CuGa2In (P4/mmm); MACE-MPA-0 (machine-learned potential) (remark: doubtful: it relaxed to a cell whose proportions differ from the given one's by over 8%); formation enthalpy 0.12 eV atom⁻¹